First-principles data

| compound | space group | system | method | remark | result |
|---|---|---|---|---|---|
| bixbyite In2O3 | - | B replacing In (BIn), In site with C2 symmetry, +2 charge state, B off-center, free-carrier scattering neglected | HSE06 (partly with r²SCAN force constants) + T-matrix and Boltzmann transport | the same calculation in r2SCAN missed its lab check on dopants that give free carriers; the defect's scattering is probably a little low; rough, as it's largely extrapolated to long waves | κL at 300 K with 1 × 10²¹ defects/cm³ 4.92 W/m-K |
| ZnO | - | Pb replacing Zn (PbZn), charge state 0, defect concentration 1×10²⁰ cm⁻³, orientational average | HSE06 (partly with r²SCAN force constants) + T-matrix and Boltzmann transport | the same calculation in r2SCAN missed its lab check | κ_lat at 300 K with the defects modeled as pure mass disorder 32.4 W/m-K; lattice thermal conductivity at 300 K with defect scattering from force-constant changes only 31.9 W/m-K |
| zinc-blende ZnSe | F-43m | Ga on Zn's site, charge +1, no free-carrier scattering | HSE06 (partly with r²SCAN force constants) + T-matrix and Boltzmann transport | the same calculation in r2SCAN missed its lab check on dopants that give free carriers; the defect's scattering is probably a little low | kL (300 K, defect conc. 1e17 cm⁻³) 17.5 W/m-K; phononic thermal conductivity at 300 K with 1 × 10¹⁸ defects per cubic centimeter 17.5 W/m-K; κ_lat(300 K) at a defect concentration of 1×10¹⁹ cm⁻³ 17.4 W/m-K; phonon thermal conductivity at 300 K and a defect density of 1 × 10²⁰ cm⁻³ 16.3 W/m-K; κL at 300 K with 1 × 10²¹ defects/cm³ 11.9 W/m-K |
| corundum (Al2O3) | - | interstitial Fe atom (Fe_{i}), charge state +1, 3 unpaired electrons, free-carrier scattering neglected, directionally averaged | r²SCAN + T-matrix and Boltzmann transport | this method missed its lab check on dopants that give free carriers; the defect's scattering is probably a little low; leaves out scattering by the defect's spin or reorientation | kL (300 K, defect conc. 1e17 cm⁻³) 39.5 W/m-K; phononic thermal conductivity at 300 K with 1 × 10¹⁸ defects per cubic centimeter 39.3 W/m-K; κ_lat(300 K) at a defect concentration of 1×10¹⁹ cm⁻³ 37.5 W/m-K; phonon thermal conductivity at 300 K and a defect density of 1 × 10²⁰ cm⁻³ 28.1 W/m-K; κL at 300 K with 1 × 10²¹ defects/cm³ 13.4 W/m-K |
| 4H-SiC | - | Na replacing C (NaC), 4H, h-site C, charge +2, 1 unpaired electron, Na relaxed away from the site like an interstitial beside a vacancy, defect density 1e20 cm⁻³, without free-carrier scattering, averaged over crystal directions | HSE06 (partly with r²SCAN force constants) + T-matrix and Boltzmann transport | the same calculation in r2SCAN missed its lab check on dopants that give free carriers; the defect's scattering is probably a little low; leaves out scattering by the defect's spin or reorientation; may not be converged in the phonon mesh; from a small supercell, whose images affect the defect strongly; rough, as a distortion around the defect is nearly unstable | κph at 300 K for a 20 nm phonon-boundary scattering length 23.5 W/m-K; κph at 300 K for a 100 nm phonon-boundary scattering length 46.6 W/m-K; κph at 300 K for a 1000 nm phonon-boundary scattering length 74.0 W/m-K |
| corundum-type Ga2O3 | - | B replacing Ga (BGa), +4 charge state, B relaxed off-center, excluding scattering by free carriers, orientationally averaged | HSE06 (partly with r²SCAN force constants) + T-matrix and Boltzmann transport | the same calculation in r2SCAN missed its lab check on dopants that give free carriers; the defect's scattering is probably a little low; rough, as an atom is too loosely held to be harmonic | kL (300 K, defect conc. 1e17 cm⁻³) 14.7 W/m-K; phononic thermal conductivity at 300 K with 1 × 10¹⁸ defects per cubic centimeter 14.5 W/m-K; κ_lat(300 K) at a defect concentration of 1×10¹⁹ cm⁻³ 13.2 W/m-K; phonon thermal conductivity at 300 K and a defect density of 1 × 10²⁰ cm⁻³ 8.47 W/m-K; κL at 300 K with 1 × 10²¹ defects/cm³ 3.22 W/m-K |
| monoclinic ZrO2 | P21/c | interstitial Ni, charge +2, no free-carrier scattering, averaged over directions | PBEsol (partly with r²SCAN force constants) + T-matrix and Boltzmann transport | the same calculation in r2SCAN missed its lab check on dopants that give free carriers; the defect's scattering is probably a little low; the host's anharmonic force constants fit less well than usual | kL (300 K, defect conc. 1e17 cm⁻³) 10.7 W/m-K; phononic thermal conductivity at 300 K with 1 × 10¹⁸ defects per cubic centimeter 10.7 W/m-K; κ_lat(300 K) at a defect concentration of 1×10¹⁹ cm⁻³ 10.6 W/m-K; phonon thermal conductivity at 300 K and a defect density of 1 × 10²⁰ cm⁻³ 9.41 W/m-K; κL at 300 K with 1 × 10²¹ defects/cm³ 5.72 W/m-K |
| GaAs | - | Ti replacing Ga (TiGa), charge state -1, 2 unpaired electrons, free-carrier scattering neglected, defect concentration 1 × 10²⁰ cm⁻³ | HSE06 (partly with r²SCAN force constants) + T-matrix and Boltzmann transport | the same calculation in r2SCAN missed its lab check on dopants that give free carriers; the defect's scattering is probably a little low; leaves out scattering by the defect's spin or reorientation; from a small supercell, whose images affect the defect strongly | lattice thermal conductivity at 300 K with defect scattering from force-constant changes only 30.8 W/m-K |
| ZnInGaO4 | R3m, #160 | Mn replacing In (MnIn), ordered approximant, 1e20 defects/cc, each with charge +1 and 3 unpaired e⁻, excl. free-carrier scattering, directional avg. | r²SCAN + T-matrix and Boltzmann transport | this method missed its lab check on dopants that give free carriers; leaves out scattering by the defect's spin or reorientation; the change in the bonds probably reaches beyond the atoms calculated; the real, disordered material conducts heat much less well | κ_lat at 300 K with the defects modeled as pure mass disorder 23.0 W/m-K |
| diamond-cubic Ge | Fd-3m | Na on Ge's site, charge -3, Na relaxed off the site, like an interstitial beside a vacancy, no free-carrier scattering, 1e20 defects/cm³ | r²SCAN + T-matrix and Boltzmann transport | this method missed its lab check on dopants that give free carriers; rough, as an atom is too loosely held to be harmonic | κph at 300 K for a 20 nm phonon-boundary scattering length 5.38 W/m-K; κph at 300 K for a 100 nm phonon-boundary scattering length 8.74 W/m-K; κph at 300 K for a 1000 nm phonon-boundary scattering length 13.0 W/m-K |
| zinc-blende BP | F-43m, #216 | H replacing P (HP), 1E20 defects/cm3 of charge +2, H relaxes away from the ideal site, phonon scattering by carriers not included | HSE06 (partly with r²SCAN force constants) + T-matrix and Boltzmann transport | the same calculation in r2SCAN missed its lab check on dopants that give free carriers; from a small supercell, whose images affect the defect strongly | κph at 300 K for a 20 nm phonon-boundary scattering length 23.0 W/m-K; κph at 300 K for a 100 nm phonon-boundary scattering length 44.6 W/m-K; κph at 300 K for a 1000 nm phonon-boundary scattering length 75.5 W/m-K |
| InN | - | vanadium replacing In, q = +2, defect density 1×10²⁰ cm⁻³, without phonon-carrier scattering, orientational average | HSE06 (partly with r²SCAN force constants) + T-matrix and Boltzmann transport | the same calculation in r2SCAN missed its lab check on dopants that give free carriers; the defect's scattering is probably a little low; the change in the bonds probably reaches beyond the atoms calculated; from a small supercell, whose images affect the defect strongly | lattice thermal conductivity at 300 K with defect scattering from force-constant changes only 69.2 W/m-K |
| AlN | - | As replacing Al (AsAl), 1 × 10²⁰ cm⁻³ defects in the -1 charge state, 1 unpaired electron each, excluding scattering by free carriers | r²SCAN + T-matrix and Boltzmann transport | this method missed its lab check on dopants that give free carriers; the defect's scattering is probably a little low; leaves out scattering by the defect's spin or reorientation | 300 K lattice thermal conductivity k⊥c 105 W/m-K; κL ∥ c at 300 K 106 W/m-K |
| zinc-blende GeSi | F-43m, #216 | S replacing Ge (SGe), ordered structure, neutral charge state | PBEsol (partly with r²SCAN force constants) + T-matrix and Boltzmann transport | the same calculation in r2SCAN missed its lab check; rough, as it's largely extrapolated to long waves; rough, as its electronic state depends on the k-points; the real, disordered material conducts heat much less well; the force constants are rough | κL at 300 K with 1 × 10²¹ defects/cm³ 7.99 W/m-K |
| GaN | - | Pb replacing Ga (PbGa), q = -1, w/o free-carrier scattering, directional avg. | PBEsol (partly with r²SCAN force constants) + T-matrix and Boltzmann transport | the same calculation in r2SCAN missed its lab check on dopants that give free carriers; the defect's scattering is probably a little low; rough, as it's largely extrapolated to long waves | κL at 300 K with 1 × 10²¹ defects/cm³ 21.0 W/m-K |
| Si | - | interstitial B atom (B_{i}), charge state -1, free-carrier scattering neglected | PBEsol (partly with r²SCAN force constants) + T-matrix and Boltzmann transport | the same calculation in r2SCAN missed its lab check on dopants that give free carriers; rough, as it's largely extrapolated to long waves; rough, as its electronic state depends on the k-points; sensitive to a small gap between the defect's levels | κL at 300 K with 1 × 10²¹ defects/cm³ 20.2 W/m-K |